Calculated properties

formula & symmetry & method & result \\
\hline
Rb3VO3S & P2_1/m, No. 11 & r2SCAN & modulus of the sulfur nuclear quadrupole coupling e²Qq/h 6.77 MHz; highest nuclear quadrupole resonance frequency of sulfur 3.39 MHz \\
In2GaF5 & I4mm, No. 107 & r²SCAN+rVV10 & modulus of the gallium nuclear quadrupole coupling e²Qq/h 6.22 MHz; highest nuclear quadrupole resonance frequency of gallium 3.11 MHz \\
BaCu2GaGe & P4/nmm, No. 129 & r2SCAN & modulus of the gallium nuclear quadrupole coupling e²Qq/h 11.2 MHz; highest nuclear quadrupole resonance frequency of gallium 5.62 MHz; main component V_zz of the EFG tensor at Ge 5.07 ×10²¹ V/m²; EFG asymmetry (Ge) 0.00; modulus of the germanium nuclear quadrupole coupling e²Qq/h 24.0 MHz; highest nuclear quadrupole resonance frequency of germanium 4.00 MHz \\
CsRb2AsCl6 & P2_1/c, No. 14 & r²SCAN+rVV10 & modulus of the rubidium nuclear quadrupole coupling e²Qq/h 10.3 MHz; highest nuclear quadrupole resonance frequency of rubidium 5.36 MHz; main component V_zz of the EFG tensor at As -1.25 ×10²¹ V/m²; EFG asymmetry (As) 0.62; modulus of the arsenic nuclear quadrupole coupling e²Qq/h 9.38 MHz; highest nuclear quadrupole resonance frequency of arsenic 4.99 MHz \\
HfZrAu6 & Pmm2, No. 25 & r2SCAN & modulus of the zirconium nuclear quadrupole coupling e²Qq/h 4.56 MHz; highest nuclear quadrupole resonance frequency of zirconium 1.37 MHz \\
BaSc2Pt2 & I4/mmm, No. 139 & r2SCAN & modulus of the scandium nuclear quadrupole coupling e²Qq/h 15.9 MHz; highest nuclear quadrupole resonance frequency of scandium 3.41 MHz \\
Ca2NAt & R-3m & r2SCAN & modulus of the nitrogen nuclear quadrupole coupling e²Qq/h 0.336 MHz; highest nuclear quadrupole resonance frequency of nitrogen 0.252 MHz; main component V_zz of the EFG tensor at At 58.5 ×10²¹ V/m²; EFG asymmetry (At) 0.00 \\
CsBe2PH2 & Cmcm, No. 63 & r2SCAN & modulus of the beryllium nuclear quadrupole coupling e²Qq/h 0.341 MHz; highest nuclear quadrupole resonance frequency of beryllium 0.177 MHz; main component V_zz of the EFG tensor at P 0.46 ×10²¹ V/m²; EFG asymmetry (P) 0.75; main component V_zz of the EFG tensor at H -0.66 ×10²¹ V/m²; EFG asymmetry (H) 0.42 \\